{"compound": "rhombohedral LaAlO3", "space_group": "R-3c", "system": "F migration by the interstitial mechanism, path: the lowest for long-range travel, charge -1", "method": "DFT-HSE06", "remark": "not checked against measurements", "E_mig [eV]": 0.67}
{"compound": "amorphous SiO2 surface bearing 4.1 OH per square nanometer", "system": "etch step (*O)2SiF2 + COF2(g) → (*O)SiF3 + *OCOF (COF2 breaking the Si-O back bond; once the site has reacted with 1 HF), Si site, starting coordination 2 F (1.57, 1.58 Å) + 2 O (1.59, 1.61 Å), rupture of the 1.61 Å bond, lateral cell area 1.45 nm²", "method": "RPBE//r2SCAN+rVV10", "remark": "r2SCAN+rVV10 missed its lab check on barriers; one patch of a glass that a learned potential made; one site of one small amorphous model; the surface is metastable, as it has a lower form", "energy barrier from the adsorbed reactants to the transition state [eV]": 2.32, "transition-state energy relative to the separated reactants [eV]": 2.25, "ΔE‡_rev [eV]": 2.35}
{"compound": "gaseous P(CF3)⁺", "system": "rearranged, cation of: (trifluoromethyl)phosphorus", "method": "ωB97M-V//ωB97X-D3(BJ)", "spin multiplicity of the lowest electronic state": 2}
{"compound": "O vacancy near the interface of HfO2/SiO2 on the (001) surface of Si", "system": "0.3 Å into the Si from interface 1, the upper (001) face of Si against SiO2, total charge 0, reaction: Si-Si + HF → Si-F + H-Si", "method": "HISS + transition-state theory with a kT/h prefactor", "remark": "one path at one site in one model; more than one step, with one saddle converged; not checked against measurements", "decadic logarithm of the forward rate constant in 1/s, corrected for zero-point energy, at 125 °C": -3.3, "decadic logarithm of the forward rate constant in 1/s, corrected for zero-point energy, at 400 °C": 3.6, "log10 of the reverse-reaction rate per second with zero-point vibrational energy correction, 125 °C": -10.0, "log10 of the reverse-reaction rate per second with zero-point vibrational energy correction, 400 °C": -0.4}
{"compound": "vacant O site near the boundary between non-crystalline Al2O3 and non-crystalline InGaZnO4", "system": "6.4 Å into the amorphous InGaZnO4 from interface 1, total charge 0, reaction: the O vacancy + H2 → 2 H on its cations", "method": "HSE06 + transition-state theory with a kT/h prefactor", "remark": "one path at one site in one model; an end point may not be fully relaxed; more than one step, with one saddle converged; not checked against measurements", "decadic logarithm of the forward rate constant in 1/s, corrected for zero-point energy, at 125 °C": -6.0, "decadic logarithm of the forward rate constant in 1/s, corrected for zero-point energy, at 400 °C": 1.9, "log10 of the reverse-reaction rate per second with zero-point vibrational energy correction, 125 °C": 0.4, "log10 of the reverse-reaction rate per second with zero-point vibrational energy correction, 400 °C": 5.7}
{"compound": "hydroxylated α-Al2O3(0001), with 15.3 bridging OH per nm²", "system": "surface O atom (bonded to H and 2 Al, and to Al of the adsorbate; donating 2 H bonds to O; 0.1 Å above the adsorbate-free surface's top heavy atom) beside intact adsorbed AlHMe2, coverage 0.73 per nm²", "method": "r2SCAN ΔSCF on r2SCAN+rVV10 geometries", "remark": "its lab check passed, but had no case like this", "O 1s XPS binding energy referred to the vacuum level of the surface before adsorption and calibrated to a single measured peak [eV]": 536.50, "ΔBE(O 1s) vs. the substrate peak [eV]": 2.26, "O 1s core-level shift excluding final-state screening, relative to the same line of the substrate [eV]": 1.76, "ΔBE_final(O 1s) vs. substrate peak [eV]": 0.50}
{"compound": "bare Ru(0001)", "system": "C atom (in C10H9Ru; bonded to 2 C and Ru, and to Ru of the surface) of reacted RuCp2 (split into C10H9Ru (on Ru) and H (on Ru)), coverage 0.99 per nm²", "method": "r2SCAN+rVV10", "remark": "other products may be lower", "bond length d(C-C) [Å]": 1.45, "bonded C–Ru distance [Å]": 2.29, "C(adsorbate)-Ru(surface) bond distance [Å]": 2.04, "height along the surface normal, measured from the adsorbate-free slab's topmost heavy atom [Å]": 2.0}
{"compound": "surface reaction AlHF2_ads → AlHF_ads + F_ads on single-crystal Mo(110)", "method": "RPBE//rev-vdW-DF2", "remark": "a bond is so stretched that an adsorbate may be little more than its pieces", "E_a from the adsorbed reactant [eV]": 0.65}
{"compound": "the gas-phase ion-pair formation e⁻ + Mo(NtBu)2(OH)2 → Mo(NtBu)(OH)2⁻ + NtBu⁺ (rearranged) + e⁻", "method": "r2SCAN-D4//ωB97X-D3(BJ)", "remark": "not checked against measurements", "thermochemical onset at 0 K [eV]": 9.73}
{"compound": "reaction Rh(acac)3(g) + 24 H2O(g) → Rh(s) + 15 CO2(g) + 69/2 H2(g)", "system": "acac: acetylacetonate", "method": "RPBE//rev-vdW-DF2", "remark": "this method missed its lab check, putting depositions too far uphill", "ΔE_rxn (electronic) [eV]": 10.63, "ΔG at 200 °C with each gas at 1 bar [eV]": -8.85, "ΔG at 300 °C with each gas at 1 bar [eV]": -11.59, "ΔG at 400 °C with each gas at 1 bar [eV]": -14.42}
{"compound": "CsCl-type RuSi(110) slab with Ru/Si termination and a SiH3 adsorbate layer", "system": "surface cell area 0.97 nm²", "method": "rev-vdW-DF2", "remark": "not checked against measurements; the surface itself rearranges; a forced packing, past saturation", "E_f per adsorbate at 9.3 nm⁻² (average, referenced to SiH4(g) and H2(g)) [eV]": -0.21}
{"compound": "an O vacancy near the interface of amorphous HfO2 on amorphous In3GaZn2O8", "system": "2.0 Å into the amorphous HfO2 from interface 1, total charge +1, reaction: H in the O vacancy → the vacancy + H on a nearby anion", "method": "r2SCAN + harmonic transition-state theory", "remark": "one path at one site in one model; may include a change elsewhere in the stack; the products have a lower arrangement; only H's modes are counted; no tunnelling; not checked against measurements", "ratio of reverse rate constants for H and D, k_r(H)/k_r(D), at 125 °C": 4.6, "ratio of reverse rate constants for H and D, k_r(H)/k_r(D), at 400 °C": 2.6}